Crystal	Space group	System	Functional	Remark	Electron affinity [eV]
double perovskite Sr2MnMoO6 (010) surface	P21/c	outermost layer O, subsurface O, from the bulk band edges	HSE	-	3.59
tetragonal Sr4Bi2O (101) surface	I4/mmm	outermost layer SrO, subsurface Sr, from the bulk band edges	r2SCAN+rVV10	-	1.05
walstromite (BaCa2Si3O9)	-	(001)-oriented surface, outermost layer O, subsurface 2 O, from the bulk band edges	HSE	-	0.12
hexagonal cesium lead carbonate fluoride (10-10) surface	P-6m2	outermost layer Cs, subsurface 2 O, from the bulk band edges	r²SCAN	-	-0.36
cubic CaPd3Ti4O12 (110) surface	Im-3	outermost layer 2 O, subsurface O, from the bulk band edges	r²SCAN	-	5.13
cubic magnesium phosphide (110) surface	-	outermost layer Mg3P, subsurface 2 P, from the bulk band edges	HSE	-	3.20
orthorhombic Ni(O2)2F2 (010) surface	Pca21	outermost layer a half-occupied layer of O, subsurface O, F, Ni, O, OF, OF, O, Ni, F, O, 2 O and O, from the bulk band edges	HSE	-	5.04
orthorhombic Sr3V2H2O5 (101) surface	Immm	outermost layer Sr, subsurface O, from the bulk band edges	HSE	-	0.53
Lu2O2(O2)	C2/m	(11-1) surface, ending in O over O and Lu, from the bulk band edges	HSE	-	0.85
monoclinic Mg2Ge3O8 (100) surface	C2/m	outermost layer Mg, subsurface 4 O, from the bulk band edges	HSE	-	1.25
Ba2NdMoO6	P-1	(010) surface, ending in half a plane of Nd over BaO2, from the bulk band edges	r2SCAN+U	The ionisation energy lies outside the usual range, so it may be wrong; 4f levels left out	0.77
triclinic ordered CuGa0.75Al0.25Se2 (001) surface	P1	outermost layer Se, subsurface Ga, Se and Al, from the bulk band edges	r²SCAN	-	4.41
rhombohedral thallium antimony telluride (10-14) surface	R-3m	outermost layer Te, subsurface TlSb, from the bulk band edges	HSE	-	4.10
KNiPO4·H2O	Pmn21	(110) surface, ending in H (out of KH) over O, H, O, K (out of KH) and Ni, from the bulk band edges	HSE	-	1.19
monoclinic MgH2Se2O8 (001) surface	P21/c	outermost layer O, subsurface H, O (out of SeO), Se (out of SeO), O and O, from the bulk band edges	r²SCAN	-	4.23
CaTa2O6	Pm-3	(100) surface, ending in half a plane of CaO2 over 2 O, from the bulk band edges	HSE	-	3.85